Calculated properties

[DFT (PBEsol)] Fe2CoPt2Ni3 (Pmmm), -1.5% uniaxial strain along [100]: maximum first-shell bond length around platinum = 2.598 angstrom, mean transverse normal strain = 0.537 %
[r2SCAN meta-GGA] TlUF6 (R-3): calculated band-gap energy = 2.13 eV
[optB86b-vdW] Ag5Si (Amm2): DOS near EF (about ±0.2 eV) = 0.318 states/eV per atom
[DFT (PBEsol)] Cd3Hg2S5 (Imm2): calculated band-gap energy = 0.27 eV
[DFT-LDA] Mg4S2SeTe (P-4m2): bulk modulus K = 50 GPa
[DFT (PBEsol)] La6SiPb2 (Amm2): DOS near EF (about ±0.2 eV) = 0.927 states/eV per atom
[HSE06 hybrid DFT] BaMgAg2As2O8 (P-3): heat of formation = -1.67 eV per atom
[DFT (PBEsol)] LiSeAsS (Cm), biaxially strained by -0.5% in the (100) plane: volume = 19.5 Å^3/atom